{"formula": "amorphous InGaZnO4", "case": "24 Ga atoms, defect-free, quenched sample 1", "xc": "HSE06 on r2SCAN geometries", "remark": "such values missed their lab check; a learned potential made the glass", "site-averaged absolute value of C_Q for ⁷¹Ga (all Ga sites) [MHz]": 16.3, "mean absolute ⁷¹Ga quadrupolar coupling constant C_Q over the 19 sites coordinated by 4 O atoms [MHz]": 15.5, "mean absolute ⁷¹Ga quadrupolar coupling constant C_Q over the 5 sites coordinated by 5 O atoms [MHz]": 19.3}